{"compound": "PdIrO4", "space_group": "P2/m, No. 10", "system": "Ir-193 Mossbauer data", "method": "DFT-r2SCAN", "iridium quadrupole splitting Δ [mm/s]": 2.73, "Vzz at the Ir nucleus [×10²¹ V/m²]": 17.4, "EFG asymmetry parameter η at the Ir site": 0.32}
{"compound": "Cu3AsO4", "space_group": "I-42m, No. 121", "system": "holes", "method": "HSE06 with spin–orbit coupling", "thermopower S with 1e+18 carriers/cm³ at 300 K [μV/K]": 735, "thermopower S with 1e+19 carriers/cm³ at 300 K [μV/K]": 545, "thermopower S with 1e+20 carriers/cm³ at 300 K [μV/K]": 350, "thermopower S with 1e+21 carriers/cm³ at 300 K [μV/K]": 178}
{"compound": "Fe2AuAl3", "space_group": "P4/mmm, No. 123", "method": "r²SCAN with spin–orbit coupling", "orbital contribution to the Fe magnetic moment with spins oriented along the c axis [Bohr magnetons]": 0.052, "orbital contribution to the Au magnetic moment with spins oriented along the c axis [Bohr magnetons]": 0.006, "orbital magnetic moment of iron with spins along the a axis [Bohr magnetons]": 0.042, "orbital magnetic moment of gold with spins along the a axis [Bohr magnetons]": 0.015}
{"compound": "Sb2Se2S", "space_group": "R-3m, No. 166", "system": "negative charge carriers (e⁻)", "method": "r²SCAN with spin–orbit coupling", "remark": "The undoped crystal's own electrons and holes change the coefficient by 10 μV/K or more up to 10¹⁸ per cm³ at 300 K, up to 10¹⁹ at 600 K and up to 10¹⁹ at 900 K, and the second set's often at heavier doping and lower temperature too. Those values, of which some even have their sign reversed, hang on the gap, and on giving electrons and holes the same relaxation time. r2SCAN usually makes a gap too narrow. HSE06 gives these bands a gap of 0.18 eV", "thermopower S with 1e+18 carriers/cm³ at 900 K [μV/K]": 13}
{"compound": "tungsten diselenide", "space_group": "P-6m2, No. 187", "method": "HSE06 with spin–orbit coupling", "intrinsic Seebeck coefficient along the a axis at 600 K [μV/K]": -25, "intrinsic Seebeck coefficient along the a axis at 900 K [μV/K]": 10, "Seebeck coefficient along c at zero doping and T = 600 K [μV/K]": -656}
{"compound": "BaCaSnSb2", "space_group": "Cmc2_1, No. 36", "method": "r²SCAN+rVV10", "one-dimensional rms displacement of Ba atoms at 0 K [Å]": 0.043, "one-dimensional rms displacement of Ca atoms at 0 K [Å]": 0.062, "one-dimensional rms displacement of Sn atoms at 0 K [Å]": 0.046, "one-dimensional rms displacement of Sb atoms at 0 K [Å]": 0.045}
{"compound": "R3m GeTe(11-20)/Fm-3m KBr(100) heterointerface", "method": "r²SCAN+rVV10 with HSE06 band edges", "ΔEv (GeTe relative to KBr) [eV]": 2.25, "ΔEc (GeTe relative to KBr) [eV]": -2.67}
{"compound": "ZnIn2TeSe3", "space_group": "P1, No. 1", "method": "r²SCAN+rVV10", "root-mean-square displacement of zinc atoms along a at 298 K [Å]": 0.124, "rms displacement u_rms of Zn along [010] at T = 298 K [Å]": 0.126, "square root of the c-axis mean-square displacement (MSD) of Zn at 298 K [Å]": 0.124, "root-mean-square displacement of indium atoms along a at 298 K [Å]": 0.122, "rms displacement u_rms of In along [010] at T = 298 K [Å]": 0.120, "square root of the c-axis mean-square displacement (MSD) of In at 298 K [Å]": 0.115}
{"compound": "Li8N2Te", "space_group": "I4_1md, No. 109", "system": "Eu dopant on a Li site (EuLi), 8b (0 0.15 0.18), allowed μi giving the lowest defect E_form", "method": "r²SCAN with HSE06 band edges", "E_f(q = +1, EF = E_VBM) [eV]": -0.12}
{"compound": "La4MgIn", "space_group": "C2/m, No. 12", "method": "DFT-r2SCAN", "Vzz at the Mg nucleus [×10²¹ V/m²]": 1.18, "EFG asymmetry parameter η at the Mg site": 0.85, "Mg quadrupolar coupling magnitude [MHz]": 5.70, "highest NQR transition frequency for Mg [MHz]": 1.54, "Vzz at the In nucleus [×10²¹ V/m²]": 6.57, "EFG asymmetry parameter η at the In site": 0.82}
{"compound": "Mg2NF", "space_group": "I41/amd", "system": "F on N's site, in the growth that favours it most", "method": "r²SCAN with HSE06 band edges", "remark": "further charges may be stable", "E_f(q = +2, EF = E_VBM) [eV]": -2.85, "E_f(q = 0, EF = E_VBM) [eV]": 3.05}
{"compound": "Sc2Mn3Ru", "space_group": "C2/m, No. 12", "method": "DFT-r2SCAN", "Curie temp. [K]": 586, "mean-field transition temperature TMF [K]": 1110, "Curie–Weiss temperature [K]": -1200, "total magnon bandwidth W_mag [meV]": 318, "spin-wave stiffness [meV Å²]": 860, "exchange stiffness [pJ/m]": 8.7}
{"compound": "Ni2PtBi6", "space_group": "P-31m, No. 162", "method": "r²SCAN+rVV10", "Vzz at the Pt nucleus [×10²¹ V/m²]": -4.63, "EFG asymmetry parameter η at the Pt site": 0.00}
{"compound": "Zr2FeCo", "space_group": "P4/mmm, No. 123", "method": "r²SCAN with spin–orbit coupling", "orbital contribution to the Zr magnetic moment with spins oriented along the c axis [Bohr magnetons]": -0.016, "orbital contribution to the Fe magnetic moment with spins oriented along the c axis [Bohr magnetons]": 0.029, "orbital magnetic moment of zirconium with spins along the a axis [Bohr magnetons]": -0.017, "orbital magnetic moment of iron with spins along the a axis [Bohr magnetons]": 0.033}
{"compound": "BaCu2P4", "space_group": "Fddd, No. 70", "method": "r²SCAN with spin–orbit coupling", "remark": "The undoped crystal's own electrons and holes change the coefficient by 10 μV/K or more up to 10²¹ per cm³ at 300 K, up to 10²¹ at 600 K and up to 10²¹ at 900 K, and the second set's often at heavier doping and lower temperature too. Those values, of which some even have their sign reversed, hang on the overlap, and on giving electrons and holes the same relaxation time. r2SCAN can close a real gap. HSE06 gives these bands no gap", "thermopower S (undoped, b direction, 300 K) [μV/K]": -1, "thermopower S (undoped, b direction, 600 K) [μV/K]": 5}
{"compound": "LaCr2P2", "space_group": "I4/mmm, No. 139", "method": "r²SCAN with spin–orbit coupling", "orbital contribution to the Cr magnetic moment with spins oriented along the c axis [Bohr magnetons]": -0.015, "orbital magnetic moment of chromium with spins along the a axis [Bohr magnetons]": -0.014}
{"compound": "FePd2Pt2", "space_group": "I4/mmm, No. 139", "method": "r²SCAN with spin–orbit coupling", "orbital contribution to the Fe magnetic moment with spins oriented along the c axis [Bohr magnetons]": 0.059, "orbital contribution to the Pd magnetic moment with spins oriented along the c axis [Bohr magnetons]": 0.008, "orbital contribution to the Pt magnetic moment with spins oriented along the c axis [Bohr magnetons]": 0.058, "orbital magnetic moment of iron with spins along the a axis [Bohr magnetons]": 0.065, "orbital magnetic moment of palladium with spins along the a axis [Bohr magnetons]": 0.003, "orbital magnetic moment of platinum with spins along the a axis [Bohr magnetons]": 0.079}
{"compound": "sillenite Bi12GeO20", "system": "Sb dopant on a Ge site (SbGe), in the growth regime where the defect forms most readily", "method": "r²SCAN with HSE06 band edges", "E_f(q = +1, EF = E_VBM) [eV]": -1.71}
{"compound": "CrFe2Pt", "space_group": "P4/mmm, No. 123", "method": "DFT-r2SCAN", "Vzz at the Pt nucleus [×10²¹ V/m²]": -11.0, "EFG asymmetry parameter η at the Pt site": 0.00}
{"compound": "PbBi2Te4/SnS2 vdW heterojunction", "method": "r²SCAN+rVV10 with HSE06 band edges", "ΔEc (PbBi2Te4 relative to SnS2) [eV]": -0.312}
{"compound": "P4_2/mnm MgF2(101)/I4_1/amd NbBO4(110) heterointerface", "method": "r²SCAN+rVV10 with HSE06 band edges", "ΔEv (MgF2 relative to NbBO4) [eV]": -3.08, "ΔEc (MgF2 relative to NbBO4) [eV]": 2.25}
{"compound": "Rb2TlNp2O7", "space_group": "C2, No. 5", "method": "DFT-r2SCAN", "ΔEf [eV atom⁻¹]": -2.6}
{"compound": "Ti3WCo2", "space_group": "P4/mmm, No. 123", "method": "r²SCAN with spin–orbit coupling", "W orbital moment for magnetization along [110] [Bohr magnetons]": -0.015, "Co orbital moment for magnetization along [110] [Bohr magnetons]": 0.051}
{"compound": "iron palladium", "space_group": "Pmma, No. 51", "method": "r²SCAN with spin–orbit coupling", "orbital contribution to the Fe magnetic moment with spins oriented along the c axis [Bohr magnetons]": 0.073, "orbital contribution to the Pd magnetic moment with spins oriented along the c axis [Bohr magnetons]": 0.035, "orbital magnetic moment of iron with spins along the a axis [Bohr magnetons]": 0.066, "orbital magnetic moment of palladium with spins along the a axis [Bohr magnetons]": 0.036}